HfO2/SiO2 gate stack on Si0.75Ge0.25(001) biaxially strained to Si, added P atom (bonded to 4 Si at 2.33 to 2.37 Å; 3.2 Å into the Si0.75Ge0.25 from the Si0.75Ge0.25/SiO2 interface at the channel's upper face) at P on Si's site with added H (charge 0; 1.9 Å into the Si0.75Ge0.25 from the Si0.75Ge0.25/SiO2 interface at the channel's upper face) in a stack
functional: HSE06 hybrid DFT
remark: one small model of the interface; the alloy is an ordered stand-in
ground-state P partial charge from intrinsic atomic orbitals: -0.05 e

sinoite (N2OSi2), Ni at the Si position, charge -2, spin 1, about C1 symmetry, nucleus: O with 1 Si at 1.57 Å and 1 Ni at 1.88 Å, 1.88 Å from the atom with the most spin
functional: HSE06 hybrid DFT
isotropic hyperfine parameter a for ¹⁷O: -15.2 MHz
anisotropic part b of the ¹⁷O hyperfine interaction (A∥ = a_iso + 2b): -2.39 MHz
¹⁷O quadrupole coupling constant: -2.56 MHz
asymmetry of the EFG tensor: 0.48
spin density integrated over the atom's Voronoi cell: 0.047 electrons
atomic s spin population ρs (PAW sphere): 0.003 electrons

β-Si3N4(0001) with 6.0 OH/nm² and 6.0 NH/nm², those unreacted O-H bonds that were held in place (5 per cell) around the step O-H* + Hf(NMe2)4 → O-Hf(NMe2)3* + HNMe2, cell area 1.5 nm²
functional: finite-field PBEsol
remark: not checked against measurements; each bond is taken as a local mode
total IR int. of their str. modes (before step, out-of-plane E-field): 86 km/mol

one carbon atom introduced into the amorphous Ti35Al15N50 structure, in one cell, at the most stable site, with nearby atoms Ti 1.95, Al 1.97, Ti 2.08, Ti 2.22, Ti 2.32, Ti 2.48 Å away
functional: r2SCAN meta-GGA
remark: a learned potential made the glass
vibrational frequency ν_min of C (lowest of 3 modes, fixed host): 407 cm^-1
vibrational wavenumber of C in the frozen host (intermediate of three modes): 516 cm^-1
highest of the three local vibrational mode (LVM) frequencies of C in the frozen host: 777 cm^-1